First-principles data

| compound | case | method | remark | initial-state Zn 1s core-level binding energy shift relative to the Zn average in the defect-free film [eV] | initial-state Zn 1s core-level binding energy shift relative to the same atom in the defect-free structure [eV] |
|---|---|---|---|---|---|
| amorphous InGaZnO4 (a-InGaZnO4) | Zn atom (bonded to 5 O; 2.40 Å from the defect) at interstitial H (charge -1; as a hydroxyl; nearest metals Zn at 2.4 Å, Zn at 2.5 Å, Ga at 2.5 Å, Ga at 2.5 Å and In at 2.8 Å) | r2SCAN meta-GGA | not checked against measurements; a learned potential made the glass; metals trap two of the electrons, and in HSE06 such forms are almost never as stable as charge +1; without the cell's charged background, about 0.2 eV higher per unit of positive charge; with the core hole its sign may differ | -0.52 | 0.02 |